regular As-As bond near the Al2O3/As-terminated In0.5Ga0.5As(001) interface, 1.2 Å into the In0.5Ga0.5As from interface 1, the upper As-terminated (001) face of In0.5Ga0.5As against Al2O3, total charge 0, reaction: among the atoms of As-As + HF, a step that breaks As-As, Al-O and F-H and forms As-As, As-H, Al-F and Al-F by r2SCAN (remark: one path at one site in one model; an end point may not be fully relaxed; the path dips below its start; not checked against measurements) → reaction energy ΔEr (EFS − EIS) -1.54 eV
amorphous Ga-Zn oxide (Ga:Zn = 1:2), O atom (bonded to 3 Ga and 1 Zn; to 2 Ga and 2 Zn without the defect; 3.07 Å from the defect) at interstitial H (charge -1; as H on metal; nearest metals Zn at 1.6 Å, Zn at 1.6 Å, Zn at 2.6 Å, Zn at 2.8 Å and Zn at 3.5 Å) by r2SCAN (remark: such values missed their lab check; a learned potential made the glass; usually not the lowest form at this charge; includes a lasting rearrangement of the glass; the sign means little, as η is near 1) → ¹⁷O QCC (C_Q) -2.16 MHz, EFG tensor asymmetry 0.97